HfTaPd10 in C2/m, monoclinic by HSE06 -> atomic volume 15.4 A^3/atom
zinc-blende GaSb in F-43m by r2SCAN+D3(BJ) -> atomic volume 28.4 A^3/atom
MgLuCuP2 in P3m1, trigonal by PET-MAD-S 1.6 (machine-learned potential) -> atomic volume 18.4 A^3/atom
SrLiO2 in P4/mmm, tetragonal by r2SCAN -> atomic volume 13.2 A^3/atom
TaNi2P2 in P-3m1, trigonal by WC -> atomic volume 13.3 A^3/atom
CaLuS2 in R-3m, rhombohedral by OFR2 -> atomic volume 20.3 A^3/atom
In3PSb2 in P3m1, trigonal by HISS+SOC -> atomic volume 31.1 A^3/atom
Pb5S3Se2 in R-3m, -4.5% uniaxial strain along [0001] by CAM-B3LYP -> atomic volume 28.0 A^3/atom